According to LAK on r2SCAN geometries, a Ga atom (bonded to 4 O; 3.73 Å from the defect) at interstitial H (charge -1; as a hydroxyl; nearest metals Ga at 2.4 Å, Ga at 2.4 Å, In at 2.6 Å, In at 2.7 Å and In at 2.9 Å) in a-InGaZnO₄ obtained at a quenching rate of 3 K ps⁻¹ (remark: such values missed their lab check; a learned potential made the glass; metals trap two of the electrons, and in HSE06 such forms are almost never as stable as charge +1; the sign means little, as η is near 1) has a ⁷¹Ga quadrupole coupling constant (C_Q) of -18.4 MHz.

At the HSE06 on r2SCAN geometries level, a Ga atom (bonded to 5 O; 2.75 Å from the defect) at interstitial H (charge -1; as H on metal; nearest metals Ga at 1.6 Å, Zn at 2.1 Å, Ga at 2.7 Å, Ga at 3.1 Å and Ga at 3.2 Å) in In-Ga-Zn oxide (amorphous, 1:2:1 metal atomic ratio) (remark: such values missed their lab check; a learned potential made the glass; usually not the lowest form at this charge; includes a lasting rearrangement of the glass) shows a ⁷¹Ga quadrupole coupling constant (C_Q) of -16.3 MHz.

At the r2SCAN level, a Ga atom (bonded to 5 O; 3.67 Å from the defect) at an O vacancy holding two H (charge 0; as two H on metals; the missing O was bonded to 1 In, 1 Ga and 2 Zn; nearest metals Ga at 1.8 Å, Zn at 1.8 Å, Zn at 2.5 Å, In at 2.9 Å and Zn at 3.5 Å) in In-Ga-Zn oxide (amorphous, 1:3:6 metal atomic ratio) (remark: such values missed their lab check; a learned potential made the glass; includes a lasting rearrangement of the glass) shows a ⁷¹Ga quadrupole coupling constant (C_Q) of -20.4 MHz and an EFG asymmetry parameter η of 0.80.

At the r2SCAN level, a Ga atom (bonded to 4 O; 3.48 Å from the defect) at an O vacancy holding one H (charge -1; as H on metal; the missing O was bonded to 3 In; nearest metals In at 1.7 Å, In at 1.9 Å, In at 2.4 Å, Ga at 3.4 Å and In at 3.4 Å) in amorphous In-Ga oxide (In:Ga = 1:1) (remark: such values missed their lab check; a learned potential made the glass; metals trap two of the electrons, and in HSE06 such forms are almost never as stable as charge +1) shows a ⁷¹Ga quadrupole coupling constant (C_Q) of 21.7 MHz and an EFG asymmetry parameter η of 0.67.

According to LAK on r2SCAN geometries, a Ga atom (bonded to 4 O; 2.62 Å from the defect) at interstitial H (charge -1; as H on metal; nearest metals Ga at 1.6 Å, Zn at 2.0 Å, Ga at 2.6 Å, Ga at 2.9 Å and Ga at 3.0 Å) in amorphous In-Ga-Zn oxide (In:Ga:Zn = 1:3:2) (remark: such values missed their lab check; a learned potential made the glass; usually not the lowest form at this charge) has a ⁷¹Ga quadrupole coupling constant (C_Q) of 11.2 MHz.

According to LAK on r2SCAN geometries, a Ga atom (bonded to 6 O at 1.89 to 2.23 Å) in amorphous Ga2O3 (defect-free, quenched sample 2) (remark: such values missed their lab check; a learned potential made the glass) has a ⁷¹Ga quadrupole coupling constant (C_Q) of 17.5 MHz.

At the LAK on r2SCAN geometries level, a Ga atom (bonded to 4 O; 3.59 Å from the defect) at an O vacancy (charge 0; the missing O was bonded to 1 In and 2 Ga; nearest metals Ga at 1.5 Å, Ga at 1.5 Å, In at 2.3 Å, Ga at 2.7 Å and Ga at 3.5 Å) in In-Ga-Zn oxide (amorphous, 2:3:1 metal atomic ratio) (remark: such values missed their lab check; a learned potential made the glass) shows a ⁷¹Ga quadrupole coupling constant (C_Q) of 18.1 MHz.

At the r2SCAN level, a Ga atom (bonded to 4 O at 1.83 to 1.90 Å) (the lower in coupling of 2 such) in non-crystalline Ga-Zn oxide of metal composition Ga:Zn = 1:5 (sample 2, generated by quenching, no defect introduced) (remark: such values missed their lab check; a learned potential made the glass; the sign means little, as η is near 1) shows a ⁷¹Ga quadrupole coupling constant (C_Q) of -10.9 MHz and an EFG asymmetry parameter η of 0.90.

According to r2SCAN, a Ga atom (bonded to 4 O; 3.06 Å from the defect) (the higher in coupling of 2 such) at interstitial H (charge +1; as a hydroxyl; nearest metals Zn at 2.3 Å, Ga at 2.4 Å, Zn at 2.6 Å, Zn at 2.8 Å and Ga at 3.1 Å) in non-crystalline Ga-Zn oxide of metal composition Ga:Zn = 2:1 (remark: such values missed their lab check; a learned potential made the glass) has a ⁷¹Ga quadrupole coupling constant (C_Q) of 13.8 MHz and an EFG asymmetry parameter η of 0.44.

At the LAK on r2SCAN geometries level, a Ga atom (bonded to 5 O; 3.81 Å from the defect) at interstitial H (charge +1; as a hydroxyl; nearest metals Ga at 2.3 Å, Zn at 2.5 Å, Ga at 2.5 Å, Ga at 2.5 Å and Zn at 2.8 Å) in In-Ga-Zn oxide (amorphous, 1:4:1 metal atomic ratio) (remark: such values missed their lab check; a learned potential made the glass) shows a ⁷¹Ga quadrupole coupling constant (C_Q) of 9.1 MHz.

At the HSE06 on r2SCAN geometries level, a Ga atom (bonded to 4 O; 3.22 Å from the defect) at an O vacancy (charge +2; the missing O was bonded to 2 Ga and 1 Zn; nearest metals Zn at 2.6 Å, Ga at 3.0 Å, Zn at 3.1 Å, Ga at 3.1 Å and In at 3.1 Å) in In-Ga-Zn oxide (amorphous, 1:1:4 metal atomic ratio) (remark: such values missed their lab check; a learned potential made the glass; includes a lasting rearrangement of the glass; the sign means little, as η is near 1) shows a ⁷¹Ga quadrupole coupling constant (C_Q) of -10.8 MHz.